Calculated properties

Ca3La2 in No. 166, P = 8 GPa / r2SCAN / change in cell volume -23.62 %
delafossite CuGaO2 in No. 166, P = 10 GPa / r2SCAN / change in cell volume -5.234 %
B3PAsSb in No. 156, P = 2 GPa / r2SCAN / change in cell volume -1.454 %
ordered Sn0.25Si0.25Ge0.5 in No. 115, P = 1 GPa / r2SCAN / change in cell volume -1.438 %
AcGaF6 in No. 166, P = 16 GPa / HSE06 / change in cell volume -10.83 %
RbMg4Sb3 in No. 123, P = 4 GPa / HSE06 / change in cell volume -12.21 %
wurtzite AlP in P63mc, at 1 GPa / r2SCAN / change in cell volume -1.070 %
GaN in No. 160, P = 5 GPa / r2SCAN / change in cell volume -2.384 %